Simulation summary

| Crystal | System | Functional | Energy relative to the unstrained cell [meV/atom] | Mean in-plane stress, positive in tension [GPa] |
|---|---|---|---|---|
| wurtzite-stannite Cu2CdSiS4 | biaxial ε_∥ = +1.5%, (010) plane | DFT-PBEsol | 3.476 | 2.068 |